Computed values

Compound	Space group	Method	Result
ScGaO3	R3c	DFT-r2SCAN	Hill-averaged shear modulus GH 83.49 GPa; Hill Young's modulus EH 219.0 GPa; c11 346.2 GPa; c12 175.8 GPa; c13 116.7 GPa
RbLiTa2O6	#38	DFT-PBE	cell volume per atom 13.1 Å³/atom